formula, system, theory, remark, result
bare TiN(100), "Mo(CO)6 adsorbed on a full inhibitor layer of isopropanol (bound by iPrOH → C3H7O* + ½ H2; 5.0 per nm²), 1.78 nm² cell", optB88-vdW//r²SCAN+rVV10, not checked against measurements; its electronic state is in doubt, molecular adsorption energy (negative if bound) -0.53 eV
amorphous HfO2 surface bearing 6.7 OH groups per nm², "reaction [C6H6N]* + GaCl3 → Cl* + [C6H6N]GaCl2 at a full inhibitor layer of aniline (bound by aniline + OH* → C6H6N* + H2O; 4.2 per nm²), less one molecule per cell,, surface cell area 1.19 nm², p = 10 Pa", transition-state theory on rev-vdW-DF2//r²SCAN+rVV10, "not checked against measurements; from a constrained structure, not a true saddle; in the adsorbed product the ligand only bridges to the surface; one patch of a glass that a learned potential made; with estimated vibrations", "log10 of the net rate per site in s⁻¹, ignoring competing reactions (150 °C) 3.8; log10 of the net rate per site in s⁻¹, ignoring competing reactions (250 °C) 3.0; log10 of the net rate per site in s⁻¹, ignoring competing reactions (350 °C) 2.5"
"methylated amorphous SiO2 (a model of SiOCH), with 2.8 Si-CH3 and 1.4 OH per nm², carrying the product of O-H* + CoCp(CO)2 → O-Co(CO)2* + CpH", "reaction Co(CO)2* + H2 → Co(CO)(H2)* + CO (with the co-reactant's H-H bond parted), A = 1.45 nm² per cell", HSE06-D3(BJ)//r²SCAN+rVV10, not checked against measurements; a structure isn't fully relaxed; one patch of a glass that a learned potential made; the slab may have a lower form, reaction energy (from the separated reactants to the separated products) 1.21 eV